Computed values

With BLYP, we obtain for Hf2Ir2Co2InPb (P-4m2, tetragonal) a magnetic moment per atom of 0.00 Bohr magnetons per atom.

Calculations on Y3Co4As4 (Immm, orthorhombic) with PBEsol yield a DOS near EF (about ±0.4 eV) of 0.722 states/eV per atom, a shear modulus (VRH average) of 68.01 GPa, a VRH Young's modulus of 174.8 GPa, a Poisson's ratio from the Hill-averaged bulk and shear moduli of 0.285, a longitudinal sound velocity vl (polycrystalline) of 5.522 km s⁻¹ and a polycrystalline transverse sound velocity of 3.027 km s⁻¹.

Calculations on Ba2FeNbO6 (barium ferroniobate) (Fm-3m, cubic) with r2SCAN (remark: doubtful) yield a harmonic mean of the directional hole effective masses of 0.699 mₑ.

With PBEsol, we obtain for Li2CdGeTe4 (I-42m, tetragonal) a me* of 0.21 mₑ.

With GFN1-xTB (tight binding), we obtain for Ga4AlAs5 (I-4, tetragonal) a bulk modulus of 51 GPa.

With PET-OMat-S (machine-learned potential), we obtain for MgRh4ZnGa2 (P4/mmm) (P4/mmm order with 67% unlike pairs) an average volume per atom of 14.1 Å³ per atom.

With rev-vdW-DF2, we obtain for BiSe2 (C2/m) (+1.5% biaxial strain in the (001) plane, other dimensions held) (remark: doubtful) a me* of 0.19 mₑ.

With PBEsol, we obtain for VMnCoNi (Pmmm, orthorhombic) (remark: doubtful) a magnetic moment per atom of 0.39 Bohr magnetons per atom.

With HSEsol+SOC, we obtain for Na3ClBr2 (P-3m1, trigonal) a theoretical min. direct gap of 5.201 eV, a harmonic mean of the directional hole effective masses of 1.033 mₑ, a shear modulus (VRH average) of 13.76 GPa, a VRH Young's modulus of 34.53 GPa, an elastic stiffness c11 of 40.88 GPa and an elastic stiffness c12 of 13.60 GPa.

Calculations on Al (aluminium) (Fm-3m, cubic) (under 5 GPa pressure) with GW (G0W0 from PBEsol) yield a DOS near EF (about ±0.2 eV) of 0.369 states/eV per atom and an average Fermi velocity of 14.57 10⁵ m/s.

With r2SCAN, we obtain for VCoGe (I4mm, tetragonal) (remark: without LO-TO splitting) a highest-frequency Γ mode without LO–TO splitting of 301 cm-1.

Calculations on NaAuO2 (sodium aurate) (Cmcm, orthorhombic) with LDA yield a theoretical min. direct gap of 1.509 eV.

With HSE06, we obtain for HgZnSSe (R3m) a theoretical min. direct gap of 0.728 eV.

With LDA, we obtain for Sc4GaC2Pb (P-6m2) a DOS near EF (about ±0.2 eV) of 0.348 states/eV per atom.

With r²SCAN+rVV10, we obtain for Hf2TaZrS8 (P3m1, trigonal) a crystallographic density Dx of 5.645 g/cc, a nearest-neighbor distance averaged over all atoms of 2.529 angstrom, a lattice parameter a of 3.576 angstrom, a c-axis length of 23.52 angstrom and a mean distance d_avg of the 6 nearest atoms from the Zr site of 2.546 angstrom.

Calculations on PbInAlF6 (P312) with vdW-DF-C09 yield a harmonic mean of the directional hole effective masses of 1.566 mₑ.